Simulation summary

O-vacancy defect in low-density a-InGaZnO4 (5.24 g cm⁻³), sample #4 (168 atoms), Fermi level at the CBM, relative to ½O2
functional: HISS
remark: a learned potential made the glass; not checked against measurements
E_form,min + E_mig (long-range), charge +2: 5.19 eV